DFT results

formula & space group & system & method & remark & result \\
\hline
SnSi5 & P3m1 & -2.4% biaxial strain in the (0001) plane & TPSS & - & strain energy E$_{s}$ 14.49 meV atom⁻¹; half-trace of the in-plane stress tensor (compression negative) -4.111 GPa \\
ordered In$_{0.2}$Ga$_{0.8}$P$_{0.6}$As$_{0.4}$ & No. 160 & +1% uniaxial strain along [0001] & DFT-PBE & - & strain energy E$_{s}$ 0.921 meV atom⁻¹; applied uniaxial stress (σ > 0 for tension) 1.294 GPa \\
GeSi$_{5}$ & No. 8 & +1.2% biaxial strain in the (001) plane & PET-OMAD-S (machine-learned potential) & - & strain energy E$_{s}$ 3.469 meV atom⁻¹; half-trace of the in-plane stress tensor (compression negative) 2.047 GPa \\
thortveitite-type As$_{2}$Mg$_{2}$O$_{7}$ & - & +2% biaxial strain in the (001) plane & DFT-PBEsol & - & strain energy E$_{s}$ 3.864 meV atom⁻¹; half-trace of the in-plane stress tensor (compression negative) 2.489 GPa \\
C$_{2}$SiV & No. 156 & -1.6% biaxial strain in the (0001) plane & PET-OMAD-S (machine-learned potential) & - & strain energy E$_{s}$ 6.976 meV atom⁻¹; half-trace of the in-plane stress tensor (compression negative) -6.518 GPa \\
Ag$_{5}$In$_{4}$Sn & No. 8 & -2% biaxial strain in the (010) plane & DFT-PBEsol & doubtful & strain energy E$_{s}$ 2.377 meV atom⁻¹ \\
ordered CuIn$_{0.5}$Al$_{0.5}$O$_{2}$ & No. 164 & +2% biaxial strain in the (10-10) plane & r2SCAN+D3(BJ) & - & strain energy E$_{s}$ 10.09 meV atom⁻¹; half-trace of the in-plane stress tensor (compression negative) 6.798 GPa \\
chalcopyrite AgInSe$_{2}$ & - & +2% biaxial strain in the (001) plane & DFT-r2SCAN & - & strain energy E$_{s}$ 2.556 meV atom⁻¹; half-trace of the in-plane stress tensor (compression negative) 0.719 GPa \\